Task: estimate the r2SCAN+D3(BJ) result for C6Br3F3 (#15).
Answer: electron effective mass m* 0.74 m_e

Task: estimate the r²SCAN result for BeMg4Se3Te2 (#44).
Answer: electron effective mass m* 0.24 m_e

Q: What does r²SCAN give for TeSe3O (#1) (under uniaxial strain of +3% in the [010] direction) (remark: doubtful: the cells may differ in a second way, such as a distortion that only some of them made, so their differences needn't come from the stated change)?
A: The electron effective mass m* is 1.04 m_e.

Q: What does PBEsol+D3(BJ) give for Si3CSe8 (#5)?
A: The electron effective mass m* is 0.88 m_e.

Task: estimate the rSCAN result for BaTa2Se2S4 (#8).
Answer: electron effective mass m* 0.96 m_e

Q: What does PBEsol give for La3In3Se2S4 (#1)?
A: The electron effective mass m* is 0.99 m_e.

Task: estimate the rVV10 result for C10H16N2Se2 (#2) (under 1 GPa) (remark: doubtful).
Answer: electron effective mass m* 2.35 m_e

Q: What does rVV10 give for C18H16N2O4 (#2) (remark: doubtful)?
A: The electron effective mass m* is 2.89 m_e.